First-principles data

Glide on (111) with slip vector 1/2[1-10] in Ge in Fd-3m, cubic (in the shuffle set) was studied in HSE06 on r2SCAN geometries (remark: not checked against measurements; the cell has little or no gap), where its unstable stacking fault energy γ_usf with in-plane relaxation also allowed equals 1527 mJ/m².
Within LDA on r2SCAN geometries, glide on (0001) with slip vector 1/3[1-100] in Y in P6_3/mmc, hexagonal (remark: not checked against measurements) is found to have an unstable SFE with out-of-plane relaxation only of 144 mJ/m² and a GSFE at full slip (normal relaxation only) of 27.2 mJ/m².
Glide on (0001) with slip vector 1/3[11-20] in SnAu in P6_3/mmc, hexagonal (between atomic planes 1.40 Å apart) was studied in PBEsol on r2SCAN geometries (remark: not checked against measurements), where its unstable SFE with out-of-plane relaxation only equals 725 mJ/m².
Glide on (110) with slip vector 1/2[1-11] in V in Im-3m, cubic (under 2% tensile biaxial strain in the plane) was studied in LDA on r2SCAN geometries (remark: not checked against measurements), where its unstable SFE with out-of-plane relaxation only equals 815 mJ/m².
Within LDA on r2SCAN geometries, glide on (111) with slip vector 1/2[1-10] in AlSb in F-43m, cubic (in the shuffle set, under 3% tensile strain along the plane's normal, counting the work against that constant stress) (remark: not checked against measurements) is found to have an unstable stacking fault energy γ_usf with in-plane relaxation also allowed of 806 mJ/m².
Glide on (10-10) with slip vector 1/3[-12-10] in BeO in P6_3mc, hexagonal (between atomic planes 0.78 Å apart, between its closer planes) was studied in LDA on r2SCAN geometries (remark: not checked against measurements), where its unstable stacking fault energy γ_usf with in-plane relaxation also allowed equals 2604 mJ/m².
Glide on (111) with slip vector 1/6[11-2] in GaN in F-43m, cubic (in the glide set) was studied in PBEsol on r2SCAN geometries (remark: not checked against measurements), where its unstable SFE with out-of-plane relaxation only equals 1775 mJ/m² and its GSFE at full slip (normal relaxation only) equals -46.5 mJ/m².
Glide on (001) with slip vector 1/2[110] in Ni3Si in Pm-3m, cubic (between atomic planes 1.73 Å apart) was studied in DFT (r2SCAN) (remark: not checked against measurements; a lower, probably false magnetic state was set aside), where its unstable SFE with out-of-plane relaxation only equals 1638 mJ/m², its fractional slip displacement at the energy maximum, relaxed only along the plane normal equals 0.58 and its GSFE at full slip (normal relaxation only) equals 608 mJ/m².
Within PBEsol on r2SCAN geometries, slip by 1/2[1-10] on (110) in C in Fd-3m (remark: not checked against measurements) is found to have an unstable SFE with out-of-plane relaxation only of 13345 mJ/m².
Slip by 1/3[-12-10] on (10-10) in BN in P63mc (between atomic planes 0.73 Å apart, between its closer planes) was studied in HSE06 on r2SCAN geometries (remark: not checked against measurements), where its unstable SFE with out-of-plane relaxation only equals 4788 mJ/m².
Glide on (111) with slip vector 1/2[1-10] in SiC in F-43m, cubic (in the glide set) was studied in LDA on r2SCAN geometries (remark: not checked against measurements), where its unstable SFE with out-of-plane relaxation only equals 9104 mJ/m².
Within PBEsol on r2SCAN geometries, glide on (111) with slip vector 1/6[11-2] in GaAs in F-43m, cubic (in the glide set, with 2×10²⁰ free holes per cm³) (remark: not checked against measurements) is found to have an unstable SFE with out-of-plane relaxation only of 1226 mJ/m² and a GSFE at full slip (normal relaxation only) of 47.5 mJ/m².
Within DFT (r2SCAN), glide on (110) with slip vector 1/2[1-11] in AlRh in Pm-3m, cubic (under 2% tensile biaxial strain in the plane) (remark: not checked against measurements; the energy rises all the way to the end) is found to have an unstable SFE with out-of-plane relaxation only of 1439 mJ/m² and a fractional slip displacement at the energy maximum, relaxed only along the plane normal of 1.
Glide on (10-10) with slip vector 1/3[-12-10] in InN in P6_3mc, hexagonal (between atomic planes 2.03 Å apart, under 2% tensile biaxial strain in the plane) was studied in HSE06 on r2SCAN geometries (remark: not checked against measurements; the cell has little or no gap), where its unstable SFE with out-of-plane relaxation only equals 1786 mJ/m².
Within LDA on r2SCAN geometries, glide on (01-11) with slip vector 1/3[2-1-10] in ZrB2 in P6/mmm, hexagonal (between atomic planes 1.45 Å apart) (remark: not checked against measurements) is found to have an unstable stacking fault energy γ_usf with in-plane relaxation also allowed of 3281 mJ/m².
Within PBEsol on r2SCAN geometries, glide on (11-22) with slip vector 1/3[-1-123] in InP in P6_3mc, hexagonal (between atomic planes 1.33 Å apart) (remark: not checked against measurements) is found to have an unstable SFE with out-of-plane relaxation only of 1546 mJ/m².
Within PBEsol on r2SCAN geometries, glide on (111) with slip vector 1/2[1-10] in CdTe in F-43m, cubic (in the shuffle set, with 2×10²⁰ free holes per cm³) (remark: not checked against measurements) is found to have an unstable stacking fault energy γ_usf with in-plane relaxation also allowed of 387 mJ/m².
Glide on (0001) with slip vector 1/3[1-100] in Zr in P6_3/mmc, hexagonal (under 2% tensile biaxial strain in the plane) was studied in DFT (r2SCAN) (remark: not checked against measurements), where its unstable SFE with out-of-plane relaxation only equals 376 mJ/m², its fractional slip displacement at the energy maximum, relaxed only along the plane normal equals 0.67, its τ_max (relaxed only along the normal) equals 4.42 GPa and its GSFE at full slip (normal relaxation only) equals 302 mJ/m².
Shear displacement by [001] across the (110) plane in W in Im-3m, cubic was studied in RPBE on r2SCAN geometries (remark: not checked against measurements), where its unstable SFE with out-of-plane relaxation only equals 3266 mJ/m².
Within LDA on r2SCAN geometries, glide on (111) with slip vector 1/6[11-2] in AlP in F-43m, cubic (in the glide set, beside an intrinsic fault, as in twinning) (remark: not checked against measurements) is found to have an unstable SFE with respect to the perfect crystal, out-of-plane relaxation only of 1470 mJ/m² and a generalized stacking fault energy (GSFE) at the end of the slip path, referenced to the perfect crystal, relaxed only normal to the fault plane of 8.1 mJ/m².
Within LDA on r2SCAN geometries, glide on (10-10) with slip vector 1/3[-12-10] in ZnO in P6_3mc, hexagonal (between atomic planes 1.86 Å apart, under 2% compressive biaxial strain in the plane) (remark: not checked against measurements) is found to have an unstable SFE with out-of-plane relaxation only of 984 mJ/m².
Glide on (0001) with slip vector 1/3[11-20] in AlTi2N in P6_3/mmc, hexagonal (between atomic planes 2.24 Å apart) was studied in PBEsol on r2SCAN geometries (remark: not checked against measurements), where its unstable stacking fault energy γ_usf with in-plane relaxation also allowed equals 899 mJ/m².
Slip by 1/6[11-2] on (111) in Cu3Au in Pm-3m (between atomic planes 2.12 Å apart, under 2% tensile biaxial strain in the plane) was studied in DFT (r2SCAN) (remark: not checked against measurements), where its unstable SFE with out-of-plane relaxation only equals 221 mJ/m², its fractional slip displacement at the energy maximum, relaxed only along the plane normal equals 0.6, its τ_max (relaxed only along the normal) equals 3.67 GPa and its GSFE at full slip (normal relaxation only) equals 189 mJ/m².
Within RPBE on r2SCAN geometries, slip by 1/6[11-2] on (111) in Ru in Fm-3m (under 3% compressive strain along the plane's normal, counting the work against that constant stress) (remark: not checked against measurements) is found to have an unstable SFE with out-of-plane relaxation only of 584 mJ/m² and a GSFE at full slip (normal relaxation only) of -753 mJ/m².